Computed values

K₄Ga₃BC₄ (Imm2) was studied in r²SCAN (remark: doubtful: the cell and its end members may not have kept one structure), where its energy of mixing from KBC and KGaC in the P63/mmc structure equals 116.7 meV/atom.